Calculated properties

MoSI (space group F-43m)
functional: r2SCAN+rVV10
mean electron mass: 0.70 electron masses

RbSn₂Cl₅ (space group I4/mcm)
functional: r2SCAN+rVV10
mean electron mass: 0.56 electron masses